Calculated properties

According to PBEsol+D4, aluminum indium nitride (AlInN₂) in P4̄m2 (remark: doubtful) has a static relative permittivity of 10.7.